silicon nitride (Si3N4) in R3, No. 146 by r2SCAN meta-GGA => formation energy from the elements -1.12 eV atom⁻¹; vs observed: Si3N4 (β, P63): formation enthalpy -852 kJ/mol
Sr5Ce2O8 in Cmcm, No. 63 by r2SCAN meta-GGA => formation energy from the elements -3.17 eV atom⁻¹